DFT results

At the r²SCAN+rVV10 level, an F atom (in F5W; bonded to W; one of 3 alike) of reacted WF6 (split into F5W (on Al and O) and F (on Al)) on clean a-Al$_{2}$O$_{3}$ slab (θ = 0.90 nm⁻²) (remark: one small patch, and a learned potential made the glass; other products may be lower) shows a bond distance R(F–W) of 1.84 Å and a z coordinate relative to the highest non-hydrogen atom of the slab without adsorbate of 2.0 Å.